{"compound": "Cu2Ni4Fe", "space_group": "C2/m", "method": "DFT-r2SCAN", "⟨d⟩ from the Fe site to its 12 NNs [Å]": 2.495}
{"compound": "Ni6FeMn2", "space_group": "C2/m", "method": "DFT-r2SCAN", "⟨d⟩ from the Fe site to its 12 NNs [Å]": 2.557}
{"compound": "Fe4Pd3Co2", "space_group": "C2/m", "method": "DFT-PBEsol", "⟨d⟩ from the Fe site to its 12 NNs [Å]": 2.593}
{"compound": "NiRu2FeLa2", "space_group": "C2/m", "method": "DFT-r2SCAN", "⟨d⟩ from the Fe site to its 12 NNs [Å]": 2.913}
{"compound": "Fe2V3", "space_group": "C2/m", "method": "DFT-r2SCAN", "⟨d⟩ from the Fe site to its 12 NNs [Å]": 2.601}
{"compound": "Fe2Pd3Co4", "space_group": "C2/m", "method": "DFT-PBEsol", "⟨d⟩ from the Fe site to its 12 NNs [Å]": 2.565}